Computed values

Q: What does r²SCAN on r²SCAN+rVV10 geometries give for one NH3 molecule in hydrogenated a-C containing 36 atom % H (C₉₆H₅₄ supercell) (at one cell's bottleneck, in a ring of 26 C atoms, centred 1.48 Å from the nearest atom of the undisturbed glass, closest contact N to H 1.78 Å) (remark: not checked against measurements; the glass is a bond-switching model; for the intact gas, which may also react with the glass)?
A: The barrier to permeation (highest point of the easiest path through the glass, relative to the free gas) is 2.63 eV and the barrier to diffusion (highest point of the easiest path through the glass, relative to the lowest site) is 2.85 eV.

Q: What does PBE0-D3(BJ) on r²SCAN+rVV10 geometries give for one He atom in amorphous ZrO2 (remark: not checked against measurements; a learned potential made the glass)?
A: The barrier to permeation (highest point of the easiest path through the glass, relative to the free gas, median over 5 cells) is 2.16 eV and the barrier to diffusion (highest point of the easiest path through the glass, relative to the lowest site, median over 5 cells) is 1.98 eV.

Task: estimate the rev-vdW-DF2 on r²SCAN+rVV10 geometries result for one NH3 molecule in amorphous SiBCN with 8 at.% H (Si₂₈B₂₄N₅₄C₈H₁₀ model) (remark: not checked against measurements; the glass is a bond-switching model; for the intact gas, which may also react with the glass; in some cells the gas only turns or shifts at the saddle, or the barrier is only a lower bound for its path, or a lower path may be missing, or counted from a lower form of the glass).
Answer: barrier to permeation (highest point of the easiest path through the glass, relative to the free gas, median over 5 cells) 0.71 eV and barrier to diffusion (highest point of the easiest path through the glass, relative to the lowest site, median over 5 cells) 2.69 eV

Task: estimate the rev-vdW-DF2 on r²SCAN+rVV10 geometries result for one CO2 molecule in porous methylated silica glass (SiCOH) containing two CH3 groups per three Si (modeled by Si₂₇C₁₈O₄₅H₅₄) (remark: not checked against measurements; the glass is a bond-switching model; in some cells the gas only turns or shifts at the saddle, or the top is approximate, as no saddle converged, or a lower path may be missing, or one of the path's saddles is unconfirmed, so the barrier may be too low).
Answer: barrier to permeation (highest point of the easiest path through the glass, relative to the free gas, median over 5 cells) -0.16 eV and barrier to diffusion (highest point of the easiest path through the glass, relative to the lowest site, median over 5 cells) 0.20 eV

Task: estimate the PBE0-D3(BJ) on r²SCAN+rVV10 geometries result for one NO molecule in amorphous phase of SiO₂ (at one cell's bottleneck, in a ring of 9 Si and 9 O atoms, centred 2.7 Å from the nearest atom of the undisturbed glass, closest contact N to O 2.57 Å) (remark: not checked against measurements; a learned potential made the glass; the search can miss sites where the gas takes an electron or reacts).
Answer: barrier to permeation (highest point of the easiest path through the glass, relative to the free gas) 0.00 eV and barrier to diffusion (highest point of the easiest path through the glass, relative to the lowest site) 0.23 eV

Q: What does r²SCAN on r²SCAN+rVV10 geometries give for one Xe atom in a-BN with sp² hybridization (at one cell's bottleneck, in a ring of 7 B and 7 N atoms, centred 0.94 Å from the nearest atom of the undisturbed glass, closest contact Xe to N 2.58 Å) (remark: not checked against measurements; the glass is a bond-switching model; bonds of the glass change)?
A: The barrier to permeation (highest point of the easiest path through the glass, relative to the free gas) is 8.06 eV and the barrier to diffusion (highest point of the easiest path through the glass, relative to the lowest site) is 8.05 eV.

Task: estimate the rev-vdW-DF2 on r²SCAN+rVV10 geometries result for one HCl molecule in low-k organosilicate glass (SiCOH) with a 1:3 CH3:Si ratio (Si₃₀C₁₀O₅₅H₃₀ supercell) (at one cell's bottleneck, centred 1.02 Å from the nearest atom of the undisturbed glass, closest contact H to O 1.89 Å) (remark: not checked against measurements; the glass is a bond-switching model).
Answer: barrier to permeation (highest point of the easiest path through the glass, relative to the free gas) 0.46 eV and barrier to diffusion (highest point of the easiest path through the glass, relative to the lowest site) 0.89 eV

Q: What does r²SCAN+rVV10 give for one CO2 molecule in a-SiCN:H with 21 at.% H (modeled as Si₄₆N₃₂C₂₆H₂₈) (at one cell's bottleneck, centred 1.41 Å from the nearest atom of the undisturbed glass, closest contact C to H 1.91 Å) (remark: not checked against measurements; the glass is a bond-switching model; for the intact gas, which may also react with the glass; the gas reacts beyond the saddle)?
A: The barrier to permeation (highest point of the easiest path through the glass, relative to the free gas) is 2.10 eV, the barrier to diffusion (highest point of the easiest path through the glass, relative to the lowest site) is 1.67 eV and the zero-point correction to the barrier to permeation is 0.04 eV.

Task: estimate the PBE0-D3(BJ) on r²SCAN+rVV10 geometries result for one Xe atom in phosphosilicate glass with one P to eight Si (modelled as Si32P4O74) (at one cell's bottleneck, in a ring of 8 Si and 8 O atoms, centred 1.81 Å from the nearest atom of the undisturbed glass, closest contact Xe to O 2.74 Å) (remark: not checked against measurements; the glass is a bond-switching model).
Answer: barrier to permeation (highest point of the easiest path through the glass, relative to the free gas) 2.67 eV and barrier to diffusion (highest point of the easiest path through the glass, relative to the lowest site) 2.86 eV

Q: What does r²SCAN on r²SCAN+rVV10 geometries give for one HCl molecule in Si₂₂C₂₂O₃₃H₆₆ model of organosilicate glass (SiCOH) with a methyl-to-silicon ratio of 1 (remark: not checked against measurements; the glass is a bond-switching model; in some cells a lower path may be missing, or the top is approximate, as no saddle converged, or one of the path's saddles is unconfirmed, so the barrier may be too low)?
A: The barrier to permeation (highest point of the easiest path through the glass, relative to the free gas, median over 5 cells) is 0.26 eV and the barrier to diffusion (highest point of the easiest path through the glass, relative to the lowest site, median over 5 cells) is 0.52 eV.

Q: What does r²SCAN+rVV10 give for one NO molecule in B- and P-doped silica glass with B:P:Si = 3:2:14 (simulated as Si₂₈B₆P₄O₇₅) (at one cell's bottleneck, in a ring of 5 Si, 1 B, 1 P and 7 O atoms, centred 2.21 Å from the nearest atom of the undisturbed glass, closest contact N to B 2.52 Å) (remark: not checked against measurements; the glass is a bond-switching model; the search can miss sites where the gas takes an electron or reacts)?
A: The barrier to permeation (highest point of the easiest path through the glass, relative to the free gas) is 0.39 eV, the barrier to diffusion (highest point of the easiest path through the glass, relative to the lowest site) is 0.74 eV and the zero-point correction to the barrier to permeation is 0.05 eV.

Task: estimate the r²SCAN+rVV10 result for one NO molecule in CH₂-bridged OSG (SiCOH) with CH₂ at 25% of the bridging sites (modeled as Si₃₂C₁₆O₄₈H₃₂) (remark: not checked against measurements; the glass is a bond-switching model; the search can miss sites where the gas takes an electron or reacts).
Answer: barrier to permeation (highest point of the easiest path through the glass, relative to the free gas, median over 5 cells) 0.31 eV and barrier to permeation with zero-point energy (highest point of the easiest path through the glass, relative to the free gas, median over 5 cells) 0.36 eV

Task: estimate the rev-vdW-DF2 on r²SCAN+rVV10 geometries result for one He atom in amorphous phase of Si₂N₂O (at one cell's bottleneck, in a ring of 6 Si, 4 N and 2 O atoms, centred 1.88 Å from the nearest atom of the undisturbed glass, closest contact He to O 2.02 Å) (remark: not checked against measurements; a learned potential made the glass).
Answer: barrier to permeation (highest point of the easiest path through the glass, relative to the free gas) 1.25 eV and barrier to diffusion (highest point of the easiest path through the glass, relative to the lowest site) 1.28 eV

Task: estimate the PBE0-D3(BJ) on r²SCAN+rVV10 geometries result for one triplet O2 molecule in SiCO glass without hydrogen (carbon content 9 at.%, represented by Si₄₂C₁₀O₆₄) (at one cell's bottleneck, in a ring of 9 Si and 9 O atoms, centred 2.45 Å from the nearest atom of the undisturbed glass, closest contact O to O 2.53 Å) (remark: not checked against measurements; the glass is a bond-switching model; the search can miss sites where the gas takes an electron or reacts).
Answer: barrier to permeation (highest point of the easiest path through the glass, relative to the free gas) 0.20 eV and barrier to diffusion (highest point of the easiest path through the glass, relative to the lowest site) 0.40 eV

Q: What does rev-vdW-DF2 on r²SCAN+rVV10 geometries give for one triplet O2 molecule in amorphous phase of Al₂SiO₅ (at one cell's bottleneck, in a ring of 3 Al, 3 Si and 6 O atoms, centred 1.58 Å from the nearest atom of the undisturbed glass, closest contact O to O 2.38 Å) (remark: not checked against measurements; a learned potential made the glass; bonds of the glass change; the search can miss sites where the gas takes an electron or reacts)?
A: The barrier to permeation (highest point of the easiest path through the glass, relative to the free gas) is 2.03 eV and the barrier to diffusion (highest point of the easiest path through the glass, relative to the lowest site) is 2.25 eV.

Q: What does r²SCAN+rVV10 give for one Ne atom in hydrogenated amorphous SiC with 42 atomic percent hydrogen (simulated as Si₄₀C₄₄H₆₀) (at one cell's bottleneck, centred 1.37 Å from the nearest atom of the undisturbed glass, closest contact Ne to H 2.03 Å) (remark: not checked against measurements; the glass is a bond-switching model)?
A: The barrier to permeation (highest point of the easiest path through the glass, relative to the free gas) is 0.36 eV, the barrier to diffusion (highest point of the easiest path through the glass, relative to the lowest site) is 0.49 eV and the zero-point correction to the barrier to permeation is 0.02 eV.

Q: What does r²SCAN on r²SCAN+rVV10 geometries give for one Kr atom in SiN:H (amorphous, H content 20 at.%, model Si₄₄N₆₂H₂₆) (at one cell's bottleneck, in a ring of 6 Si and 6 N atoms, centred 0.92 Å from the nearest atom of the undisturbed glass, closest contact Kr to H 2.26 Å) (remark: not checked against measurements; the glass is a bond-switching model)?
A: The barrier to permeation (highest point of the easiest path through the glass, relative to the free gas) is 5.50 eV and the barrier to diffusion (highest point of the easiest path through the glass, relative to the lowest site) is 5.62 eV.

Q: What does PBE0-D3(BJ) on r²SCAN+rVV10 geometries give for one He atom in a-SiCN:H with 39 at.% H (modeled as Si₃₆N₂₂C₂₈H₅₄) (remark: not checked against measurements; the glass is a bond-switching model)?
A: The barrier to permeation (highest point of the easiest path through the glass, relative to the free gas, median over 5 cells) is 0.09 eV and the barrier to diffusion (highest point of the easiest path through the glass, relative to the lowest site, median over 5 cells) is 0.13 eV.

Q: What does r²SCAN on r²SCAN+rVV10 geometries give for one triplet O2 molecule in FSG (SiOF) with 7 at.% F (modeled as Si₃₆F₈O₆₈) (at one cell's bottleneck, in a ring of 8 Si and 8 O atoms, centred 2.46 Å from the nearest atom of the undisturbed glass, closest contact O to O 2.63 Å) (remark: not checked against measurements; the glass is a bond-switching model; the search can miss sites where the gas takes an electron or reacts; the top is approximate, as no saddle converged)?
A: The barrier to permeation (highest point of the easiest path through the glass, relative to the free gas) is 0.33 eV and the barrier to diffusion (highest point of the easiest path through the glass, relative to the lowest site) is 0.43 eV.

Q: What does rev-vdW-DF2 on r²SCAN+rVV10 geometries give for one H2 molecule in amorphous phase of Ta₂O₅ (at one cell's bottleneck, in a ring of 5 Ta and 5 O atoms, centred 1.83 Å from the nearest atom of the undisturbed glass, closest contact H to O 2.14 Å) (remark: not checked against measurements; a learned potential made the glass)?
A: The barrier to permeation (highest point of the easiest path through the glass, relative to the free gas) is 0.39 eV and the barrier to diffusion (highest point of the easiest path through the glass, relative to the lowest site) is 0.47 eV.

Task: estimate the PBE0-D3(BJ) on r²SCAN+rVV10 geometries result for one H2 molecule in amorphous Si4O5N2 (at one cell's bottleneck, in a ring of 7 Si, 3 N and 4 O atoms, centred 2.22 Å from the nearest atom of the undisturbed glass, closest contact H to O 2.25 Å) (remark: not checked against measurements; a learned potential made the glass).
Answer: barrier to permeation (highest point of the easiest path through the glass, relative to the free gas) 0.20 eV and barrier to diffusion (highest point of the easiest path through the glass, relative to the lowest site) 0.34 eV

Q: What does r²SCAN on r²SCAN+rVV10 geometries give for one NH3 molecule in amorphous SiOCN with 11 at.% H (Si₄₀O₄₀N₁₈C₁₀H₁₄ model) (at one cell's bottleneck, in a ring of 8 Si, 2 C, 1 N and 5 O atoms, centred 2.22 Å from the nearest atom of the undisturbed glass, closest contact H to N 1.91 Å) (remark: not checked against measurements; the glass is a bond-switching model)?
A: The barrier to permeation (highest point of the easiest path through the glass, relative to the free gas) is 0.66 eV and the barrier to diffusion (highest point of the easiest path through the glass, relative to the lowest site) is 1.29 eV.

Q: What does r²SCAN on r²SCAN+rVV10 geometries give for one Ne atom in amorphous Si3N4 (at one cell's bottleneck, in a ring of 5 Si and 5 N atoms, centred 2.01 Å from the nearest atom of the undisturbed glass, closest contact Ne to N 2.23 Å) (remark: not checked against measurements; a learned potential made the glass)?
A: The barrier to permeation (highest point of the easiest path through the glass, relative to the free gas) is 3.00 eV and the barrier to diffusion (highest point of the easiest path through the glass, relative to the lowest site) is 2.80 eV.

Q: What does r²SCAN+rVV10 give for one Xe atom in non-crystalline SiO₂ with 1 mol of OH per 6 mol of Si (simulation cell Si₃₆O₇₅H₆) (at one cell's bottleneck, centred 1.1 Å from the nearest atom of the undisturbed glass, closest contact Xe to H 2.69 Å) (remark: not checked against measurements; the glass is a bond-switching model)?
A: The barrier to permeation (highest point of the easiest path through the glass, relative to the free gas) is 1.35 eV, the barrier to diffusion (highest point of the easiest path through the glass, relative to the lowest site) is 1.44 eV and the zero-point correction to the barrier to permeation is 0.01 eV.